With HSE06, we obtain for a threefold-coordinated Al with a dangling bond (bonded to three N) near Si3N4/Al0.25Ga0.75N interfaces on polar Al0.25Ga0.75N faces (0.7 Å into the Al0.25Ga0.75N from interface 1, the metal face, (0001), of Al0.25Ga0.75N against Si3N4, total charge 0, reaction: Al-H + H′2 → Al-H′ + HH′) (remark: one path at one site in one model; more than one step, with one saddle converged; not checked against measurements) an energy of the transition state relative to the neutral passivated site alone and H2 in the gas of 1.75 eV.
With r2SCAN, we obtain for a Ge dangling bond (backed by two Ge and one O) near the interface of GeO2 on Ge(001) (0.9 Å into the Ge from interface 1, total charge 0, reaction: Ge-H + H′2 → Ge-H′ + HH′) (remark: one path at one site in one model; an end point may not be fully relaxed; more than one step, with one saddle converged; not checked against measurements) an energy of the transition state relative to the neutral passivated site alone and H2 in the gas of 2.84 eV.